Computed values

a-Ga-Zn-O (cation ratio Ga:Zn = 5:1), O atom (neighbours Ga at 1.85 Å (which has 4 O), Ga at 1.90 Å (4 O), Zn at 2.16 Å (4 O), Ga at 2.17 Å (4 O); 2.48 Å from the defect) at an O vacancy holding one H (charge 0; as H on metal; the missing O was bonded to 2 Ga and 1 Zn; nearest metals Ga at 1.8 Å, Zn at 2.0 Å, Ga at 2.2 Å, Ga at 2.6 Å and Ga at 2.8 Å) / HSE06 on r2SCAN geometries (remark: a learned potential made the glass; this form is never the stable one in HSE06) / local s spin magnetization inside the PAW sphere 0.007 electrons / atomic p spin population (PAW sphere) 0.029 electrons